Formula  Symmetry  Functional  Result
Ag4SiGeS6  P1  PBEsol  hole conductivity effective mass (directional harmonic mean) 0.472 m_0
V2W2Mo3  C2/m  SCAN+rVV10  mean atomic volume 14.8 A^3/atom